Calculated properties

[optB88-vdW//rev-vdW-DF2] SiBr* → Br* + Si* on Si-terminated tetragonal MoSi2(112) (remark: not checked against measurements; the surface itself rearranges): ΔE_rxn (species adsorbed separately) = -0.60 eV
[r²SCAN+rVV10] Cu2O(100) with 5.6 bridging OH/nm² (model of native copper oxide), reaction O-H* + Mo(NtBu)2(NMe2)2 → O-Mo(NtBu)(NHtBu)(NMe2)2* (Mo(NtBu)2(NMe2)2 = bis(tert-butylimido)bis(dimethylamido)molybdenum), slab cell with a surface area of 1.43 nm² (remark: not checked against measurements): final-state energy with products adsorbed, relative to reactants at infinite separation = -1.68 eV
[r²SCAN+rVV10//rev-vdW-DF2] Ti(NH)F2* → TiF2* + NH* on N/Ti-terminated TiN(100) (remark: this method puts whole depositions too far uphill): ΔE_rxn (species adsorbed separately) = 1.68 eV
[rev-vdW-DF2//r²SCAN+rVV10] amorphous SiO2 functionalized with Si-CH3 at 4.1 groups per nm², etch step (*O)3Si(CH3) + H2O(g) → (*O)3Si(OH) + CH4(g) (H2O replacing CH3), four-coordinate Si site, Si-O = 1.61/1.64/1.66 Å and Si-C = 1.84 Å in the initial state, 1.84 Å bond dissociates, 1.45 nm² periodic cell (remark: not checked against measurements; may include the release of crowding strain; one patch of a glass that a learned potential made; one site of one small amorphous model): ΔE (separated reactants → separated products) = -1.13 eV, energy of reaction from infinitely separated reactants to surface-bound products prior to desorption = -1.25 eV, E_des of the gaseous product = 0.11 eV
[rev-vdW-DF2] *CHCHO + *O → *CHCO + *OH on Mo(111) (remark: not checked against measurements): ΔE_rxn (species adsorbed separately) = 0.12 eV
[rev-vdW-DF2] CH3OH* → CH3* + OH* step on the Si-terminated IrSi(011) surface, indexed with b < a < c (remark: not checked against measurements): ΔE_rxn (species adsorbed separately) = -1.69 eV
[rev-vdW-DF2] *CH3Cl → *CH3 + *Cl on C54-TiSi2(111) (Si-terminated) (remark: not checked against measurements): ΔE_rxn (species adsorbed separately) = -1.27 eV
[RPBE//rev-vdW-DF2] Al(CH3)Br2 dissociation into AlBr2 and CH3 on the Al-terminated (110) surface of γ-TiAl (remark: this method puts whole depositions too far uphill): ΔE_rxn (species adsorbed separately) = 0.16 eV